Calculations on VNO2F6 [Cmmm, orthorhombic] with rVV10 (remark: doubtful) yield a mean electron effective mass of 7.33 m_e. Calculations on CsAlC2O6 [R-3] with r²SCAN-L (remark: doubtful) yield a mean electron effective mass of 0.90 m_e. Calculations on Pb2SSe [P-4m2, tetragonal] with HSE12 (remark: doubtful) yield a mean electron effective mass of 0.47 m_e. With HSE06 hybrid DFT, we obtain for Pb7Se2Te5 [C2/m] (remark: doubtful) a mean electron effective mass of 0.14 m_e. Calculations on LiSc2NbO6 [R3] with vdW-DF2 (remark: doubtful) yield a mean electron effective mass of 2.45 m_e. Calculations on LiLaS2 [I41/amd] with GGA-PBEsol yield a mean electron effective mass of 0.68 m_e. With rev-vdW-DF2, we obtain for NaCuC2 [P4/mmm, tetragonal] a mean electron effective mass of 0.35 m_e. With TASK, we obtain for Li2CuAs [F-43m] (remark: doubtful) a mean electron effective mass of 0.26 m_e. With r2SCAN meta-GGA, we obtain for Sc2Sn2O7 [C2/m, monoclinic] a mean electron effective mass of 0.49 m_e. Calculations on Cs2KIrBr6 [Fm-3m] with GGA-PBEsol yield a mean electron effective mass of 0.57 m_e. Calculations on Cd3Mg3S2Se4 [P3m1] with r2SCAN meta-GGA yield a mean electron effective mass of 0.19 m_e. With DFT-LDA, we obtain for TaS2H [R3m, rhombohedral] a mean electron effective mass of 0.59 m_e.